DFT results

Within HSE06 hybrid DFT, vanadium hopping between interstitial positions in rutile germanium(IV) oxide (P42/mnm, tetragonal) (path: the lowest for long-range travel along one line, charge +2) (remark: not checked against measurements) is found to have a migration energy ΔEm of 1.46 eV and a ΔVm (> 0 if the migration barrier rises under compression) of 2.1 Å3.

Vacancy-mediated Ta diffusion in molybdenum monocarbide (P-6m2, hexagonal) (substitutional on the Mo site, paired with V_Mo) was studied in optB86b-vdW on r²SCAN geometries (remark: not checked against measurements; activation energies built on it missed their lab check), where its migration barrier within the (001) plane equals 3.11 eV, its upper-bound activation energy for migration in three dimensions equals 3.24 eV and its maximum saddle-point energy of the dopant-moving jumps, with the lowest dopant–vacancy pair as zero equals 2.64 eV.

Within r2SCAN meta-GGA, Li migration by the interstitial mechanism in HfC (Fm-3m) (remark: not checked against measurements) is found to have an Em (3D) of 1.60 eV and a solution energy at the highest saddle point, relative to bulk Li of 5.17 eV.

Vacancy-mediated Zn diffusion in columbium carbide (Fm-3m, cubic) (substitutional on the C site, paired with V_C) was studied in r2SCAN meta-GGA (remark: not checked against measurements; activation energies built on it missed their lab check), where its Em (3D) equals 2.58 eV and its maximum saddle-point energy of the dopant-moving jumps, with the lowest dopant–vacancy pair as zero equals 2.50 eV.

Vacancy-mediated Pt diffusion in AlSc (Pm-3m, cubic) (substitutional on the Al site, paired with V_Al) was studied in PBEsol on r²SCAN geometries (remark: not checked against measurements; the whole cell distorts, so it may depend on the cell's size; an upper bound; activation energies built on it missed their lab check), where its Em (3D) equals 2.72 eV and its maximum saddle-point energy of the dopant-moving jumps, with the lowest dopant–vacancy pair as zero equals 2.24 eV.

Vacancy-mediated Sb diffusion in iridium(IV) oxide (P42/mnm, tetragonal) (substitutional on the Ir site, paired with V_Ir) was studied in r2SCAN meta-GGA (remark: not checked against measurements; a structure wasn't relaxed in its final electronic state; activation energies built on it missed their lab check), where its Em (3D) equals 5.06 eV and its maximum saddle-point energy of the dopant-moving jumps, with the lowest dopant–vacancy pair as zero equals 3.88 eV.

Within r2SCAN meta-GGA, Zr migration by the interstitial mechanism in rutile SnO2 (P42/mnm) (path: the lowest for long-range travel along one line, charge +4) (remark: not checked against measurements) is found to have a migration energy ΔEm of 1.29 eV, a ΔVm (> 0 if the migration barrier rises under compression) of 1.6 Å3, a rate of change of the diffusion barrier with equibiaxial tensile strain in the (001) plane of -136 meV/% and a dE_m/dε (uniaxial stress ∥ [100], tensile ε > 0) of -27 meV/%.

Vacancy-mediated Ni diffusion in AlMo3 (Pm-3n, cubic) (substitutional on the Mo site, paired with V_Mo) was studied in optB86b-vdW on r²SCAN geometries (remark: not checked against measurements; an upper bound; activation energies built on it missed their lab check), where its migration energy along [010] equals 2.82 eV, its upper-bound activation energy for migration in three dimensions equals 2.98 eV and its maximum saddle-point energy of the dopant-moving jumps, with the lowest dopant–vacancy pair as zero equals 1.82 eV.

Vanadium hopping between interstitial positions in CuAu-I ordered GaInAs2 (an ordered alloy, path: the lowest for long-range travel within one plane, charge +2) was studied in HSE06 hybrid DFT (remark: an unconfirmed saddle; not checked against measurements), where its migration energy ΔEm equals 1.08 eV, its ΔVm (> 0 if the migration barrier rises under compression) equals 12.9 Å3, its rate of change of the diffusion barrier with equibiaxial tensile strain in the (001) plane equals -39 meV/%, its (∂Em/∂ε)_min over orientations, uniaxial stress along [100] in the tetragonal setting, tension positive equals -23 meV/% and its maximum strain derivative of the migration barrier over orientations, for tensile strain under uniaxial stress along [100] of the tetragonal cell equals -16 meV/%.

Within PBEsol on r²SCAN geometries, vacancy-mediated Na diffusion in AlOs (Pm-3m, cubic) (substitutional on the Al site, paired with V_Al) (remark: not checked against measurements; a lower, disordered structure isn't counted; activation energies built on it missed their lab check) is found to have an Em (3D) of 3.51 eV and a maximum saddle-point energy of the dopant-moving jumps, with the lowest dopant–vacancy pair as zero of 3.51 eV.

Cr migration by the interstitial mechanism in NiSi (Pnma) (axes b < a < c) was studied in optB86b-vdW on r²SCAN geometries (remark: not checked against measurements), where its migration barrier within the (100) plane equals 2.67 eV, its upper-bound activation energy for migration in three dimensions equals 2.96 eV, its solution energy at the highest saddle point, relative to bulk Cr equals 4.47 eV, its relative energy of the true interstitial configuration, referenced to the most stable configuration with the atom on a host site equals 1.51 eV and its Em for the direct interstitial mechanism, solute never residing on a host site equals 1.16 eV.

Vacancy-mediated Ca diffusion in vanadium(III) nitride (P-6m2, hexagonal) (on the V sublattice, in a pair with one V vacancy) was studied in PBEsol on r²SCAN geometries (remark: not checked against measurements; a structure wasn't relaxed in its final electronic state; activation energies built on it missed their lab check), where its migration barrier within the (001) plane equals 2.73 eV, its upper-bound activation energy for migration in three dimensions equals 2.92 eV and its maximum saddle-point energy of the dopant-moving jumps, with the lowest dopant–vacancy pair as zero equals 0.60 eV.

Within optB86b-vdW on r²SCAN geometries, vacancy-mediated In diffusion in zirconium(III) nitride (Fm-3m, cubic) (substitutional on the N site, paired with V_N) (remark: not checked against measurements; activation energies built on it missed their lab check) is found to have an Em (3D) of 3.19 eV and a maximum saddle-point energy of the dopant-moving jumps, with the lowest dopant–vacancy pair as zero of 2.30 eV.

Within HSE06 hybrid DFT, V_{O}-mediated F_{O} diffusion in m-zirconium(IV) oxide (path: the lowest for long-range travel within one plane, charge +1) (remark: not checked against measurements) is found to have a migration energy ΔEm of 2.65 eV.

Within optB86b-vdW on r²SCAN geometries, Cu migration by the vacancy mechanism in RhSi (Pnma) (on Rh's site, paired with a vacancy of Rh, axes b < a < c) (remark: not checked against measurements; an upper bound; activation energies built on it missed their lab check) is found to have a migration energy along [010] of 2.85 eV, an upper estimate of the hopping barrier for two-dimensional migration within the (001) plane of 3.03 eV, an upper-bound activation energy for migration in three dimensions of 3.33 eV and a maximum saddle-point energy of the dopant-moving jumps, with the lowest dopant–vacancy pair as zero of 1.97 eV.

diffusion of the pair of substitutional In and a vacancy on Ni sites along the Σ5 (310)[001] symmetric tilt grain boundary in CsCl-type NiAl was studied in DFT (PBEsol) (remark: not checked against measurements; a lower path may exist), where its migration energy along [001] equals 2.11 eV, its lowest activation energy for migration along the boundary minus that in the bulk equals -0.50 eV and its migration barrier in the easiest direction minus the bulk's, plus the segregation energy equals -3.10 eV.

Zn migration by the vacancy mechanism in θ-Al2O3 (C2/m) (path: the lowest for long-range travel along one line, on Al's site, paired with a vacancy of Al, charge -4) was studied in r2SCAN meta-GGA (remark: the pair may not be bound; not checked against measurements), where its migration energy ΔEm equals 2.23 eV.

Within r2SCAN meta-GGA, Fe migration by the interstitial mechanism in TaN (P-62m) (remark: not checked against measurements; a lower path may be missing) is found to have a migration energy along [001] of 1.61 eV and an upper-bound activation energy for migration in three dimensions of 2.41 eV.

Within r2SCAN meta-GGA, vacancy-mediated Pt diffusion in trimolybdenum silicide (Pm-3n, cubic) (substitutional on the Mo site, paired with V_Mo) (remark: not checked against measurements; an upper bound; activation energies built on it missed their lab check) is found to have a migration energy along [010] of 3.06 eV, an upper-bound activation energy for migration in three dimensions of 3.28 eV and a maximum saddle-point energy of the dopant-moving jumps, with the lowest dopant–vacancy pair as zero of 1.79 eV.

Within PBEsol on r²SCAN geometries, vanadium hopping between interstitial positions in ditantalum carbide (P-3m1, trigonal) (remark: not checked against measurements) is found to have a migration barrier within the (001) plane of 2.86 eV, an upper-bound activation energy for migration in three dimensions of 4.21 eV and a solution energy at the highest saddle point, relative to bulk V of 8.28 eV.

Within DFT (PBEsol), diffusion of the pair of substitutional Zn and a vacancy on Ru sites along the Σ5 (310)[001] symmetric tilt grain boundary in CsCl-type RuAl (remark: not checked against measurements) is found to have a migration energy along [001] of 1.69 eV.

Vacancy-mediated Ti diffusion in tungsten monocarbide (P-6m2, hexagonal) (substitutional on the W site, paired with V_W) was studied in optB86b-vdW on r²SCAN geometries (remark: not checked against measurements; activation energies built on it missed their lab check), where its migration barrier within the (001) plane equals 3.80 eV, its upper-bound activation energy for migration in three dimensions equals 4.14 eV and its maximum saddle-point energy of the dopant-moving jumps, with the lowest dopant–vacancy pair as zero equals 2.24 eV.

Re migration by the vacancy mechanism in RhAl (Pm-3m) (on Al's site, paired with a vacancy of Al) was studied in r2SCAN meta-GGA (remark: not checked against measurements; activation energies built on it missed their lab check), where its Em (3D) equals 3.47 eV and its maximum saddle-point energy of the dopant-moving jumps, with the lowest dopant–vacancy pair as zero equals 3.47 eV.

Within RPBE on r²SCAN geometries, vacancy-mediated Ta diffusion in niobium subnitride (P-31m, trigonal) (substitutional on the Nb site, paired with V_Nb) (remark: not checked against measurements; activation energies built on it missed their lab check) is found to have a migration barrier within the (001) plane of 3.30 eV, an upper-bound activation energy for migration in three dimensions of 3.99 eV and a maximum saddle-point energy of the dopant-moving jumps, with the lowest dopant–vacancy pair as zero of 3.30 eV.

Within PBEsol on r²SCAN geometries, Ta migration by the vacancy mechanism in Nb4N3 (I4/mmm) (on Nb's site, paired with a vacancy of Nb) (remark: not checked against measurements; activation energies built on it missed their lab check) is found to have a migration barrier within the (001) plane of 3.45 eV, an upper-bound activation energy for migration in three dimensions of 4.57 eV and a maximum saddle-point energy of the dopant-moving jumps, with the lowest dopant–vacancy pair as zero of 3.45 eV.

Within r2SCAN meta-GGA, vanadium hopping between interstitial positions in tantalum heminitride (P-31m, trigonal) (remark: not checked against measurements) is found to have a migration barrier within the (001) plane of 0.83 eV, an Em (3D) of 0.92 eV and a solution energy at the highest saddle point, relative to bulk V of 7.33 eV.

Within optB86b-vdW on r²SCAN geometries, vacancy-mediated Pt diffusion in zirconium (P63/mmc, hexagonal) (substitutional on the Zr site, paired with V_Zr) (remark: not checked against measurements) is found to have a migration barrier within the (001) plane of 0.94 eV, an upper-bound activation energy for migration in three dimensions of 0.94 eV, a maximum saddle-point energy of the dopant-moving jumps, with the lowest dopant–vacancy pair as zero of 0.96 eV and a solute–vacancy binding energy (positive = attractive) of 0.17 eV.

Within PBEsol on r²SCAN geometries, vacancy-mediated Be diffusion in ruthenium monosilicide (Pm-3m, cubic) (substitutional on the Ru site, paired with V_Ru) (remark: not checked against measurements; an upper bound; activation energies built on it missed their lab check) is found to have an Em (3D) of 3.35 eV and a maximum saddle-point energy of the dopant-moving jumps, with the lowest dopant–vacancy pair as zero of 1.17 eV.

Zn hopping between interstitial positions in molybdenum mononitride (Pnma, orthorhombic) (cell edges ordered b < c < a) was studied in RPBE on r²SCAN geometries (remark: not checked against measurements; the perfect host can distort, which makes this less sure), where its migration energy along [010] equals 1.75 eV, its migration barrier within the (100) plane equals 1.82 eV, its Em (3D) equals 2.55 eV and its solution energy at the highest saddle point, relative to bulk Zn equals 8.79 eV.

Ni migration by the vacancy mechanism in Ni3Si (Pm-3m) (self-diffusion) was studied in PBEsol on r²SCAN geometries (remark: not checked against measurements; an upper bound; activation energies built on it missed their lab check), where its Em (3D) equals 1.14 eV.

Cu hopping between interstitial positions in zirconium disilicide (Cmcm, orthorhombic) (lattice parameters ordered b > a > c) was studied in PBEsol on r²SCAN geometries (remark: not checked against measurements), where its migration barrier within the (010) plane equals 2.28 eV, its upper-bound activation energy for migration in three dimensions equals 4.25 eV and its solution energy at the highest saddle point, relative to bulk Cu equals 2.91 eV.

Nb hopping between interstitial positions in Ta4N5 (I4/m, tetragonal) was studied in r2SCAN meta-GGA (remark: not checked against measurements), where its migration energy along [001] equals 5.06 eV, its upper-bound activation energy for migration in three dimensions equals 5.15 eV and its solution energy at the highest saddle point, relative to bulk Nb equals 5.63 eV.